With r2SCAN meta-GGA, we obtain for orthorhombic Fe₅Pt₃ [Cmmm] (remark: metallic, and in good metals electrons carry most of the heat) a carrier thermal conductivity LσT at room temperature calculated with PBEsol of 130 W m-1 K-1, a ratio of bulk modulus to shear modulus of 3.83, a compressional wave velocity of 4.52 km s⁻¹, a vt of 1.99 km s⁻¹, an average speed of sound of 2.25 km s⁻¹, a Debye temp. of 281 K and a minimum lattice thermal conductivity κ_min of 0.83 W m-1 K-1.